Simulation summary

Within DFT-r2SCAN, Na2SnGeO5 [P4/nmm] is found to have an in-plane (ab) electron effective mass of 0.32 m_e and an electron effective mass along c of 0.39 m_e. triclinic C₉H₁₆ClNO₅ [P-1, #2] was studied in r2SCAN+rVV10, where its electron effective mass at 10° from the normal to the bc plane equals 1.3 m_e and its m_e* at 5° from b equals 4.1 m_e. Within r2SCAN+rVV10, Na3Sr2UTe6 [C2/m] is found to have an electron effective mass along b of 3.3 m_e, an electron effective mass at 7° from the normal to the bc plane of 3.9 m_e and a m_e* at 7° from c of 5.5 m_e. Within r2SCAN+U, monoclinic KUO(PO₄) [C2/c, #15] is found to have an electron effective mass along c of 2.6 m_e and an electron effective mass along b of 27 m_e. Within r2SCAN+U, Mg14NiFeO16 [P4/mmm] is found to have an electron effective mass along c of 49 m_e. monoclinic SrY₂Si₃O₁₀ [P2₁/m, #11] was studied in DFT-r2SCAN, where its effective electron mass at 14° to the a direction equals 0.48 m_e, its electron effective mass along b equals 0.49 m_e and its electron effective mass at 14° from c* equals 0.51 m_e. monoclinic Ba₃BiAs [P2₁/c, #14] was studied in r2SCAN+rVV10, where its effective electron mass at 12° to the [101] direction equals 0.23 m_e, its effective electron mass at 10° to the [10−1] direction equals 0.25 m_e and its electron effective mass along b equals 0.38 m_e. Within r2SCAN+rVV10, W(PO4)2 [P-3m1] is found to have an in-plane (ab) electron effective mass of 0.55 m_e and an electron effective mass along c of 4.8 m_e. Within r2SCAN+rVV10, TlGaOS [Pca21] is found to have an electron mass parallel to the a-axis of 0.30 m_e, an electron effective mass along c of 0.49 m_e and an electron effective mass along b of 11 m_e. monoclinic LaAuSnTe₃ [P2₁/m, #11] was studied in r2SCAN+rVV10, where its electron effective mass along b equals 0.24 m_e, its effective electron mass at 7° to the a direction equals 0.26 m_e and its electron effective mass at 7° from c* equals 0.59 m_e. Within DFT-r2SCAN, tetragonal Sr₃Ag₂Sc₂O₅S₂ [I4/mmm, #139] is found to have an in-plane (ab) electron effective mass of 0.49 m_e and an electron effective mass along c of 0.95 m_e. triclinic LiCoP₂O₇ [P1, #1] was studied in r2SCAN+U, where its m_e* at 9° from b equals 8.2 m_e and its m_e* at 4° from c equals 11 m_e.